Simulation summary

formula; theory; remark; result
amorphous Sn62Al25Zr8Zn5 oxide; r2SCAN+rVV10; a learned potential made the glass; "dens. 5.758 g cm⁻³; modulus of elasticity 125 GPa; average cation coordination number 5.59; mean bond length 2.020 Å; formation energy -2.20 eV per atom"
amorphous (Al2O3)0.726(ZrO2)0.23(Ta2O5)0.044; r2SCAN+rVV10; a learned potential made the glass; "dens. 3.982 g cm⁻³; modulus of elasticity 161 GPa; average cation coordination number 4.97; mean bond length 1.880 Å; formation energy -3.27 eV per atom"
amorphous Fe57Ni12Si17B14; DFT-r2SCAN; a learned potential made the glass; "dens. 6.951 g cm⁻³; ⟨CN⟩ 11.9; mean bond length 2.476 Å; formation energy -0.0810 eV per atom"
amorphous (ZrO2)0.936(La2O3)0.064; r2SCAN+rVV10; a learned potential made the glass; "dens. 5.613 g cm⁻³; modulus of elasticity 124 GPa; average cation coordination number 6.60; mean bond length 2.187 Å; formation energy -3.69 eV per atom"
amorphous (ZrO2)0.639(La2O3)0.183(HfO2)0.178; r2SCAN+rVV10; a learned potential made the glass; "dens. 6.271 g cm⁻³; modulus of elasticity 115 GPa; average cation coordination number 6.54; mean bond length 2.250 Å; formation energy -3.72 eV per atom"
amorphous Ge15P12Se73; r2SCAN+rVV10; a learned potential made the glass; "dens. 4.039 g cm⁻³; modulus of elasticity 13.9 GPa; ⟨CN⟩ 2.43; mean bond length 2.347 Å; formation energy -0.0671 eV per atom"
amorphous Ni51N28Si21; DFT-r2SCAN; a learned potential made the glass; "dens. 6.182 g cm⁻³; ⟨CN⟩ 8.86; mean bond length 2.350 Å; formation energy -0.222 eV per atom"
amorphous Si46Zr24Al23Ti7 oxide; r2SCAN+rVV10; a learned potential made the glass; "dens. 3.268 g cm⁻³; modulus of elasticity 86.1 GPa; average cation coordination number 4.62; mean bond length 1.832 Å; formation energy -3.17 eV per atom"
amorphous (Al2O3)0.326(HfO2)0.551(La2O3)0.123; r2SCAN+rVV10; a learned potential made the glass; "dens. 6.377 g cm⁻³; modulus of elasticity 127 GPa; average cation coordination number 5.61; mean bond length 2.082 Å; formation energy -3.52 eV per atom"
amorphous (B2O3)0.471(SiO2)0.529; r2SCAN+rVV10; a learned potential made the glass; "dens. 2.002 g cm⁻³; modulus of elasticity 31.7 GPa; average cation coordination number 3.36; mean bond length 1.475 Å; formation energy -2.70 eV per atom"
amorphous In75Ge25 oxide; r2SCAN+rVV10; a learned potential made the glass; "dens. 6.395 g cm⁻³; modulus of elasticity 104 GPa; average cation coordination number 5.47; mean bond length 2.087 Å; formation energy -1.80 eV per atom"
amorphous (SnO2)0.78(SiO2)0.22; r2SCAN+rVV10; a learned potential made the glass; "dens. 5.617 g cm⁻³; modulus of elasticity 109 GPa; average cation coordination number 5.49; mean bond length 2.000 Å; formation energy -1.96 eV per atom"
amorphous (HfO2)0.586(Al2O3)0.149(TiO2)0.264; r2SCAN+rVV10; a learned potential made the glass; "dens. 6.795 g cm⁻³; modulus of elasticity 136 GPa; average cation coordination number 5.71; mean bond length 2.007 Å; formation energy -3.50 eV per atom"
amorphous (Al2O3)0.281(La2O3)0.281(SiO2)0.438; a learned potential; -; "dens. 4.164 g cm⁻³; atomic number density ρ0 70.57 atoms/nm³; average cation coordination number 5.205"
amorphous Al40Hf36Si24 oxynitride with 48% N; r2SCAN+rVV10; a learned potential made the glass; "dens. 6.006 g cm⁻³; modulus of elasticity 172 GPa; average cation coordination number 4.86; mean bond length 1.950 Å; formation energy -2.35 eV per atom"
amorphous In18Sb44Te38; r2SCAN+rVV10; a learned potential made the glass; "dens. 6.071 g cm⁻³; modulus of elasticity 28.3 GPa; ⟨CN⟩ 3.06; mean bond length 2.905 Å; formation energy -0.0651 eV per atom"